First-principles data

## initially bare Cu(111), after adsorbing 13.7 O per nm², reaction 1/2 O2(g) → O(surface), 0.66 nm² cell
rev-vdW-DF2//r2SCAN+rVV10 results
remark: r2SCAN+rVV10 missed its lab check; a rebuilt layer, which a real surface needn't reach
mean reaction energy (from zero up to this coverage): -1.46 eV
mean reaction energy (from 9.1 per nm² up to this coverage): -1.24 eV

## Cl adsorbed on clean Al(110), coverage 2.2 nm⁻², reaction 1/2 Cl2(g) → Cl(surface), 0.90 nm² surface cell
rev-vdW-DF2//r2SCAN+rVV10 results
remark: r2SCAN+rVV10 missed its lab check
mean reaction energy (from zero up to this coverage): -2.35 eV
mean reaction energy (from 1.1 per nm² up to this coverage): -2.33 eV

## initially bare Si(100), with buckled dimers (p(2×2)), after adsorbing 8.5 Cl per nm², reaction HCl(g) → Cl(surface) + 1/2 H2(g), 1.18 nm² cell
r2SCAN+rVV10 results
remark: this method missed its lab check on metals; a rebuilt layer, which a real surface needn't reach
mean reaction energy (from zero up to this coverage): -1.51 eV

## m-HfO2(-111) with 2.3 terminal and 2.3 bridging OH nm⁻², after F substitution of 0.8 OH nm⁻², reaction OH(surface) + 1/2 F2(g) → F(surface) + 1/2 O2(g) + 1/2 H2(g), 1.31 nm² surface cell
rev-vdW-DF2//r2SCAN+rVV10 results
remark: not checked against measurements
mean reaction energy (from zero up to this coverage): -0.81 eV

## H/In2O3(111) (bixbyite, 20.3 atoms nm⁻² adsorbed on the clean surface), reaction H(g) → H(surface), 1.78 nm² surface cell
rev-vdW-DF2//r2SCAN+rVV10 results
remark: not checked against measurements; a rebuilt layer, which a real surface needn't reach; electrons probably enter the slab's conduction band, so it's sensitive to the cell and method
mean reaction energy (from zero up to this coverage): -2.48 eV

## AlN(10-10), with one NH2 on each top Al and one H on each top N, after replacing 2.2 NH2 per nm² by Cl, reaction NH2(surface) + HCl(g) → Cl(surface) + NH3(g), 0.93 nm² surface cell
(RPA+rSE)@PBEsol//r2SCAN+rVV10 results
remark: not checked against measurements
mean reaction energy (from zero up to this coverage): -1.01 eV

## Cl adsorbed on clean Mo(110), coverage 14.3 nm⁻², reaction 1/2 Cl2(g) → Cl(surface), 0.84 nm² surface cell
r2SCAN+rVV10 results
remark: this method missed its lab check; a rebuilt layer, which a real surface needn't reach
mean reaction energy (from zero up to this coverage): -2.31 eV
mean reaction energy (from 10.7 per nm² up to this coverage): -1.07 eV

## Ge(111), H-capped at every top Ge atom, with I in place of 4.8 H per nm², reaction H(surface) + 1/2 I2(g) → I(surface) + 1/2 H2(g), 1.25 nm² surface cell
r2SCAN+rVV10 results
remark: this method missed its lab check on metals
mean reaction energy (from zero up to this coverage): -0.99 eV

## initially bare a-InGaZnO4 with 6.0 HF adsorbed per nm², reaction HF(g) → HF(surface, split or whole), 1.16 nm² surface cell
r2SCAN+rVV10 results
remark: not checked against measurements; a rebuilt layer, which a real surface needn't reach; one patch of a glass that a learned potential made
mean reaction energy (from zero up to this coverage): -1.78 eV
mean reaction energy (from 3.4 per nm² up to this coverage): -1.57 eV

## β-Si3N4(10-10) after exchange of 2.3 N/nm² for Cl at a Cl:N ratio of 3:1, starting from the bare surface, reaction N(surface) + 3/2 Cl2(g) → 3 Cl(surface) + 1/2 N2(g), 1.32 nm² surface cell
r2SCAN+rVV10 results
remark: not checked against measurements; a rebuilt layer, which a real surface needn't reach
mean reaction energy (from zero up to this coverage): -6.89 eV

## clean TiN(100) surface after uptake of 2.8 F atoms/nm², reaction F(g) → F(surface), 0.71 nm² surface cell
rev-vdW-DF2//r2SCAN+rVV10 results
remark: not checked against measurements
mean reaction energy (from zero up to this coverage): -5.46 eV

## N adsorbed on clean Ru(0001), coverage 7.9 nm⁻², reaction 1/2 N2(g) → N(surface), 0.76 nm² surface cell
r2SCAN+rVV10 results
remark: this method missed its lab check
mean reaction energy (from zero up to this coverage): -0.78 eV
mean reaction energy (from 5.3 per nm² up to this coverage): -0.23 eV